TaIrO4 (#12), neutral tantalum-site vacancy, 48-atom host supercell, chemical potentials taken from the elemental phases / PBEsol (remark: doubtful) / ΔE_f: 9.14 eV
ordered La7In0.5Al0.5 (#123), neutral indium self-interstitial, 32-atom host supercell, chemical potentials taken from the elemental phases / vdW-DF-cx (remark: doubtful: it includes the strain energy of another functional's geometry) / ΔE_f: 0.38 eV
Hf4RhCu (#123), neutral copper-site vacancy, 24-atom host supercell, chemical potentials taken from the elemental phases / MACE-MPA-0 (machine-learned potential) / ΔE_f: 1.42 eV
α-cristobalite germanium oxide, neutral oxygen self-interstitial, 24-atom simulation cell, O-rich chemical potentials / optB86b-vdW (remark: doubtful: it includes the strain energy of another functional's geometry) / ΔE_f: 1.39 eV
GaBAs2 (Fmm2), neutral As-on-Ga antisite (site 2 of 2), 32-atom cell, from the pure elements / PET-OMAD-S (machine-learned potential) / ΔE_f: 1.81 eV
ZrCoNiZn (#216), neutral cobalt on the nickel site, 32-atom host supercell, chemical potentials taken from the elemental phases / MACE-MPA-0 (machine-learned potential) / ΔE_f: 0.23 eV
MoPd6Zn (#123), neutral zinc on the palladium site (next to 4 Mo and 8 Pd), 32-atom host supercell, chemical potentials taken from the elemental phases / HSE06 (remark: doubtful: it includes the strain energy of another functional's geometry) / ΔE_f: -0.15 eV
ordered In0.5Al0.5P0.625Sb0.375 (#6), neutral aluminum-site vacancy (site 1 of 4), 64-atom host supercell, chemical potentials taken from the elemental phases / PBEsol (remark: doubtful) / ΔE_f: 2.79 eV
IrPt2CuAl8 (C222), neutral Al vacancy (next to 11 Al, 1 Cu, 1 Ir and 2 Pt), 36-atom cell, from the pure elements / SevenNet-0 (machine-learned potential) / ΔE_f: 1.17 eV
Zr6CO (#155), neutral zirconium-site vacancy (next to 2 C), 32-atom host supercell, chemical potentials taken from the elemental phases / PBEsol / ΔE_f: 4.13 eV
Y4Zn3Ga (#166), neutral yttrium-site vacancy (next to 1 Ga and 7 Zn), 32-atom host supercell, chemical potentials taken from the elemental phases / vdW-DF-C09 (remark: doubtful: it includes the strain energy of another functional's geometry) / ΔE_f: 2.78 eV
TiCu2Sb (#123), neutral titanium-site vacancy, 32-atom host supercell, chemical potentials taken from the elemental phases / MACE-MPA-0 (machine-learned potential) / ΔE_f: 1.10 eV